Ca2SiO4 in C2/c; r2SCAN; elastic constant (C11) 219 GPa; elastic constant (C12) 64.0 GPa; elastic constant (C13) 46.8 GPa; elastic constant (C22) 107 GPa; elastic constant (C23) 23.0 GPa; elastic constant (C33) 147 GPa
La8Sn5Bi in I-4; r2SCAN; elastic constant (C11) 94.3 GPa; elastic constant (C12) 27.3 GPa; elastic constant (C13) 26.8 GPa; elastic constant (C33) 94.6 GPa; elastic constant (C44) 22.8 GPa; elastic constant (C66) 23.1 GPa
Sc8CuGa2 in C2/m; r2SCAN; elastic constant (C11) 96.2 GPa; elastic constant (C12) 51.0 GPa; elastic constant (C13) 44.1 GPa; elastic constant (C22) 122 GPa; elastic constant (C23) 52.5 GPa; elastic constant (C33) 104 GPa
Ca2CuIrO6 in C2/m; r2SCAN; elastic constant (C44) 70.3 GPa; elastic constant (C55) 14.1 GPa; elastic constant (C66) 20.0 GPa; elastic constant (C15) -27.5 GPa; elastic constant (C25) -7.9 GPa; elastic constant (C35) -26.9 GPa
MgFe2B4 in Immm; r2SCAN; elastic constant (C44) 183 GPa; elastic constant (C55) 179 GPa; elastic constant (C66) 159 GPa
B3 BeSe; r2SCAN; elastic constant (C11) 135 GPa; elastic constant (C12) 52.1 GPa; elastic constant (C44) 70.6 GPa
Mg5Si3 in I4/mcm; r2SCAN; elastic constant (C11) 101 GPa; elastic constant (C12) 61.7 GPa; elastic constant (C13) 31.6 GPa; elastic constant (C33) 77.6 GPa; elastic constant (C44) 15.4 GPa; elastic constant (C66) 51.1 GPa
Y4Sb3Se in Cmmm; r²SCAN+rVV10; elastic constant (C11) 125 GPa; elastic constant (C12) 19.5 GPa; elastic constant (C13) 63.3 GPa; elastic constant (C22) 169 GPa; elastic constant (C23) 20.7 GPa; elastic constant (C33) 124 GPa
TiBr3 in P-1; r²SCAN+U+rVV10; elastic constant (C11) 45.6 GPa; elastic constant (C12) 14.1 GPa; elastic constant (C13) 4.7 GPa; elastic constant (C22) 43.9 GPa; elastic constant (C23) 5.9 GPa; elastic constant (C33) 25.3 GPa
MgH4C4O6 in I222; r2SCAN; elastic constant (C11) 56.7 GPa; elastic constant (C12) 33.0 GPa; elastic constant (C13) 28.7 GPa; elastic constant (C22) 116 GPa; elastic constant (C23) 34.2 GPa; elastic constant (C33) 103 GPa
Sc3PtO in Cmcm; r2SCAN; elastic constant (C11) 210 GPa; elastic constant (C12) 86.2 GPa; elastic constant (C13) 94.9 GPa; elastic constant (C22) 189 GPa; elastic constant (C23) 111 GPa; elastic constant (C33) 172 GPa
BaSr2F8 in Immm; r2SCAN; elastic constant (C11) 108 GPa; elastic constant (C12) 54.0 GPa; elastic constant (C13) 27.6 GPa; elastic constant (C22) 82.2 GPa; elastic constant (C23) 52.8 GPa; elastic constant (C33) 119 GPa